Simulation summary

beta-FeMoO4 (C2/m) / r2SCAN+U shifted to the HSE06 gap / static index of refraction (electronic only) 2.15 / high-frequency dielectric constant 4.60 / 589 nm refractive index 2.27 / double refraction at long wavelengths 0.017 / birefringence Δn at 589 nm 0.053 / direct absorption onset at α = 1 μm⁻¹ 2.56 eV
C6H6N10O10 (P21/c) / r2SCAN+rVV10 shifted to the HSE06 gap / 589 nm refractive index for polarization 17° off the c-axis 1.80 / index of refraction for b-polarized light (589 nm) 2.12 / principal refractive index at 589 nm (26° from a) 2.22
orthorhombic Y2Ni5Ga4 (Fmmm) / r²SCAN / magnetic moment per atom 0.0 μB per atom
tetragonal TiTaCo2 (P4/mmm) / r²SCAN / Ta quadrupolar coupling constant CQ (absolute value) 385 MHz / max. NQR freq. (Ta) 82.5 MHz / cobalt electric field gradient (Vzz) -0.12 ×10²¹ V/m² / Co quadrupolar asymmetry parameter ηQ 0.00 / Co quadrupolar coupling constant CQ (absolute value) 1.18 MHz / max. NQR freq. (Co) 0.254 MHz
orthorhombic ScZrCo2Al (Imm2) / r²SCAN / mean Bader charge on scandium atoms 1.50 e / mean Bader charge on zirconium atoms 1.33 e / mean Bader charge on cobalt atoms -1.78 e / mean Bader charge on aluminum atoms 0.73 e
orthorhombic Ta3Ni4Si4 (Immm) / r²SCAN / bulk modulus B0 228 GPa
CaHgAl2Br8 (R-3) / r2SCAN+rVV10 / in-plane (ab) electron effective mass 1.5 m_e / electron effective mass along the c axis 7.8 m_e
monoclinic NaPb2NpTe4 (P2/m) / r2SCAN+rVV10 shifted to the HSE06 gap / 589 nm refractive index for polarization 54° off the c-axis 4.08 / principal refractive index at 589 nm (35° from a) 4.43 / index of refraction for b-polarized light (589 nm) 4.58